Computed values

a-InZnO (In:Zn = 1:2), Zn atom (with a share of the trapped electrons; neighbours O at 2.00, 2.08 and 2.24 Å; nearest metal Zn at 2.44 Å; 1.53 Å from the defect) at an O vacancy (charge 0; the missing O was bonded to 3 Zn; nearest metals Zn at 1.5 Å, Zn at 1.7 Å, Zn at 1.7 Å, Zn at 2.9 Å and Zn at 3.2 Å) by HSE06 on r2SCAN geometries (remark: such values missed their lab check; a learned potential made the glass; the sign means little, as η is near 1) => ⁶⁷Zn quadrupolar coupling constant C_Q -22.5 MHz, η (EFG) 0.93
amorphous multicomponent oxide with In, Ga and Zn cations in a mole ratio of 2:1:2, Zn atom (bonded to 4 O; 3.64 Å from the defect) at an O vacancy with one H 2.1 Å away (charge -1; as H on metal; the missing O was bonded to 3 In and 1 Zn; the metals nearest to the vacant site are Zn at 1.7 Å, In at 1.7 Å, In at 2.1 Å, In at 2.6 Å and Zn at 3.6 Å) by HSE06 on r2SCAN geometries (remark: such values missed their lab check; a learned potential made the glass; it may ionize in a larger cell; metals trap two of the electrons, and in HSE06 such forms are almost never as stable as charge +1) => ⁶⁷Zn quadrupolar coupling constant C_Q 18.7 MHz
amorphous In-Zn oxide (In:Zn = 1:5), Zn atom (bonded to 5 O; to 4 O without the defect; 2.73 Å from the defect) at interstitial H (charge +1; as a hydroxyl; nearest metals Zn at 2.4 Å, Zn at 2.5 Å, Zn at 2.5 Å, Zn at 2.6 Å and Zn at 2.6 Å) by r2SCAN meta-GGA (remark: such values missed their lab check; a learned potential made the glass; includes a lasting rearrangement of the glass) => ⁶⁷Zn quadrupolar coupling constant C_Q 15.8 MHz, η (EFG) 0.43
a-GaZnO (Ga:Zn = 1:2), Zn atom (bonded to 4 O; 3.67 Å from the defect) at an O vacancy holding one H (charge +1; as H on metal; the missing O was bonded to 1 Ga and 3 Zn; nearest metals Ga at 1.7 Å, Zn at 2.2 Å, Zn at 2.3 Å, Zn at 2.6 Å and Zn at 3.4 Å) by HSE06 on r2SCAN geometries (remark: such values missed their lab check; a learned potential made the glass) => ⁶⁷Zn quadrupolar coupling constant C_Q -11.6 MHz
amorphous multicomponent oxide with In, Ga and Zn cations in a mole ratio of 1:1:2, Zn atom (neighbours O at 1.93, 1.94 and 2.18 Å; H at 1.61 Å; nearest metal Ga at 2.93 Å; 1.61 Å from the defect) at two interstitial H from a split H2 (charge 0; as one H on metal and a hydroxyl; the metals nearest to either H are Zn at 1.6 Å, Zn at 2.5 Å, In at 2.6 Å, In at 2.6 Å and In at 2.8 Å) by HSE06 on r2SCAN geometries (remark: such values missed their lab check; a learned potential made the glass) => ⁶⁷Zn quadrupolar coupling constant C_Q 29.8 MHz, η (EFG) 0.27
amorphous multicomponent oxide with In, Ga and Zn cations in a mole ratio of 1:1:4, Zn atom (bonded to 4 O; 3.94 Å from the defect) at an O vacancy holding one H (charge -1; as H on metal; the missing O was bonded to 1 In and 2 Zn; nearest metals Zn at 1.6 Å, Zn at 1.8 Å, In at 1.8 Å, In at 2.8 Å and Zn at 2.8 Å) by HSE06 on r2SCAN geometries (remark: such values missed their lab check; a learned potential made the glass; metals trap two of the electrons, and in HSE06 such forms are almost never as stable as charge +1; the sign means little, as η is near 1) => ⁶⁷Zn quadrupolar coupling constant C_Q -12.4 MHz
amorphous multicomponent oxide with In, Ga and Zn cations in a mole ratio of 5:1:3, Zn atom (bonded to 5 O; 3.31 Å from the defect) at an O vacancy holding one H (charge -1; as H on metal; the missing O was bonded to 1 In, 1 Ga and 1 Zn; nearest metals Zn at 1.5 Å, In at 2.1 Å, Ga at 2.5 Å, Zn at 3.3 Å and Zn at 3.4 Å) by HSE06 on r2SCAN geometries (remark: such values missed their lab check; a learned potential made the glass; it may ionize in a larger cell; metals trap two of the electrons, and in HSE06 such forms are almost never as stable as charge +1) => ⁶⁷Zn quadrupolar coupling constant C_Q 18.6 MHz
a-GaZnO (Ga:Zn = 1:5), Zn atom (bonded to 4 O; 2.52 Å from the defect) at an O vacancy holding one H (charge +1; as H on metal; the missing O was bonded to 1 Ga and 3 Zn; nearest metals Ga at 1.8 Å, Zn at 2.0 Å, Zn at 2.5 Å, Zn at 2.7 Å and Ga at 3.2 Å) by LAK on r2SCAN geometries (remark: such values missed their lab check; a learned potential made the glass) => ⁶⁷Zn quadrupolar coupling constant C_Q 29.5 MHz